- AgHgVO4 (space group C2, monoclinic): r2SCAN refractive index for light polarized at θ = 68° from z and φ = 180° from x 2.202, nb 2.203, refractive index for light polarized at θ = 22° from z and φ = 0° from x 2.332
- Y3CuGeSe7 (space group P63, hexagonal): r2SCAN E_f -1.48 eV per atom
- Ba2Pb (space group Pnma), electrons: r2SCAN+SOC (remark: The undoped crystal's own electrons and holes change the coefficient by 10 μV/K or more up to 10¹⁸ per cm³ at 300 K, up to 10¹⁹ at 600 K and up to 10²⁰ at 900 K, and the second set's often at heavier doping and lower temperature too. Those values hang on the gap, and on giving electrons and holes the same relaxation time. r2SCAN usually makes a gap too narrow. HSE06 gives these bands a gap of 0.28 eV) thermopower at 900 K for a doping level of 1e+18 cm⁻³ -96 μV K⁻¹, thermopower at 900 K for a doping level of 1e+19 cm⁻³ -120 μV K⁻¹, thermopower at 900 K for a doping level of 1e+20 cm⁻³ -166 μV K⁻¹, thermopower at 900 K for a doping level of 1e+21 cm⁻³ -90 μV K⁻¹
- Cu3Au-type ZrIr3: PBEsol+SOC resistivity ρ at 300 K 12.0 uOhm cm